When PtB in R-3m is calculated with vdW-DF3-opt2 (remark: doubtful), the DOS within ~0.4 eV of EF is 0.237 states/eV per atom.
We ran MACE-MPA-0 (machine-learned potential) on ZrTa4C3 in P63/mmc and found that its K0 is 244 GPa.
We ran DFT-LDA on La2NaS2Se2Tl in P2/m (remark: doubtful: it includes the strain energy of another functional's geometry) and found that its E_mix (ref. NaLa2TlSe4 and NaLa2TlS4, both P2/m) is 9.729 meV per atom.
We ran DFT (PBEsol) on thallium replacing aluminum (Tl_{Al}) in 2H-AgAlO2 (1 in 8) and found that its substitutional energy is 7.96 eV.
We ran HSE06 hybrid DFT on a neutral copper-on-silver antisite defect (Cu_{Ag}) in AgCu2I4 in I-4 (35-atom cell) and found that its DOS within ~0.4 eV of EF is 0.612 states/eV per atom.
We ran HSE06 hybrid DFT on a neutral aluminum-on-tin antisite defect (Al_{Sn}) (4-fold site) in AlIr4La2Sn3 in P-4m2 (30-atom cell, from the pure elements) (remark: doubtful: it includes the strain energy of another functional's geometry) and found that its formation energy is -0.68 eV.
When a (100)-oriented surface of Pd7V in I4/mmm (3.9 Å film) is calculated with HSE06 hybrid DFT, the DOS within ~0.2 eV of EF is 0.470 states/eV per atom.
When an ultrathin sheet of ordered SnSe1.5Te0.5 in Pm (2 layers) is calculated with rVV10, the DOS within ~0.2 eV of EF is 0.199 states/eV per atom.
We ran rev-vdW-DF2 on a (100)-oriented surface of GeHfTe in P4/nmm (7.7 Å film) (remark: doubtful: it includes the strain energy of another functional's geometry) and found that its surface energy γ is 1.30 J/m^2.
We ran SCAN on a (100)-oriented surface of Ga3NP2 in I-4m2 (5.5 Å film) (remark: doubtful: it includes the strain energy of another functional's geometry) and found that its surface energy γ is 1.03 J/m^2.
We ran TASK on a neutral native phosphorus interstitial (P_{i}) in AlGaInP3 in P1 (24-atom cell) (remark: doubtful: the moment doesn't fit the electron count, so bands are partly filled on this k-mesh) and found that its total spin magnetic moment of the cell is 0.806 Bohr magnetons and its largest atomic spin magnetic moment is 0.130 Bohr magnetons.
We ran HSE06 hybrid DFT on the (100) surface of AuAgIn in P4/nmm (8.9 Å film) (remark: doubtful: it includes the strain energy of another functional's geometry) and found that its surface energy γ is 0.73 J/m^2.
Experimentally, O5V2 (Pmmn) has a band gap of 2.3 eV. We ran LDA+U on alpha-O5V2 in Pmmn and found that its calculated maximum gap around the Fermi energy is 2.082 eV and its calculated occupied-unoccupied gap is 2.082 eV.
When Cs2UI6 in Fm-3m is calculated with PET-OMat-S (machine-learned potential), the average volume per atom is 50.9 Å^3/atom.
When S2V in P4_2/mnm is calculated with HSE06 hybrid DFT, the DOS within ~0.4 eV of EF is 0.570 states/eV per atom.
When cadmium replacing indium (Cd_{In}) in Ba5InSi2 in Fmmm (1 in 4) is calculated with DFT (PBEsol), the DOS within ~0.4 eV of EF is 0.892 states/eV per atom.
We ran PBEsol+SOC on hexagonal B2V and found that its DOS within ~0.4 eV of EF is 0.388 states/eV per atom.
We ran r²SCAN+D3(BJ) on arsenic replacing selenium (As_{Se}) (next to 2 Pd and 1 Sn) in PdSe4Sn in C2/m (1 in 24) and found that its unit cell dimension a is 11.47 Å, its unit-cell edge length b is 3.802 Å, its unit cell dimension c is 6.486 Å, its average of the 3 shortest interatomic distances from the doping site is 2.557 Å and its volumetric strain based on volume per atom is -0.558 %.
When lithium replacing zinc (Li_{Zn}) (next to 1 Pd and 2 Zn) in Ba3Pd2Zn4 in C2/m (1 in 12) is calculated with r²SCAN+rVV10, the DOS within ~0.4 eV of EF is 0.603 states/eV per atom.
We ran r2SCAN meta-GGA on an ultrathin sheet of BrHIY (remark: doubtful) and found that its ionization energy is 6.42 eV.
We ran HSE06 hybrid DFT on Cd2Te3Zn in C2 and found that its calculated E_gap is 1.65 eV.
We ran HISS on a (10-10)-oriented surface of Al2Mo3Ti3 in R32 (8.1 Å film) and found that its DOS within ~0.2 eV of EF is 0.544 states/eV per atom.
When C2Hf2N3Zr3 in I4/mmm is calculated with r²SCAN+SOC, the DOS within ~0.2 eV of EF is 0.240 states/eV per atom.
When a (001)-oriented surface of MgY2 in Cmcm (5.4 Å film) is calculated with SG4, the work function Φ is 3.21 eV.
We ran r2SCAN meta-GGA on C4HfTi2W in R-3m and found that its unit cell dimension a is 3.120 Å and its unit cell dimension c is 30.58 Å.
When the (100) surface of Ir3Co in Imm2 (5.4 Å film) is calculated with HSE06 hybrid DFT, the DOS within ~0.2 eV of EF is 0.522 states/eV per atom, the electron spin polarization in an energy window around EF is -0.79 % and the largest atomic spin magnetic moment is 2.459 Bohr magnetons.
We ran rev-vdW-DF2 on antimony replacing tellurium (Sb_{Te}) (3-fold site) in rhombohedral Bi2Te3 in R-3m (1 in 21) and found that its substitutional energy is 0.86 eV.
When lead replacing indium (Pb_{In}) (site 1 of 2) in Au12CuIn3 in P4/mmm (1 in 6) is calculated with OFR2 (remark: doubtful: it includes the strain energy of another functional's geometry), the substitutional energy is 0.90 eV.
We ran DFT (PBEsol) on a (101)-oriented surface of scheelite-type BiF4Li (4.8 Å film) and found that its calculated direct gap Eg,dir is 5.052 eV.
We ran DFT-LDA on the (10-10) surface of Mg6RhBi2 in P-62m (21.1 Å film) and found that its calculated E_gap is 0.00 eV.
When arsenic replacing oxygen (As_{O}) in scheelite GeHfO4 (1 in 16) is calculated with DSH (remark: doubtful), the calculated maximum gap around the Fermi energy is 1.985 eV.
When gallium replacing boron (Ga_{B}) in CeCo4B4-type B4Rh4Y (1 in 16) is calculated with DFT (PBEsol), the DOS within ~0.4 eV of EF is 0.405 states/eV per atom.